## rock-salt scandium(III) nitride, La substitutional on Sc, 1 in 16
HSE06 hybrid DFT results
energy of substitution: 3.8 eV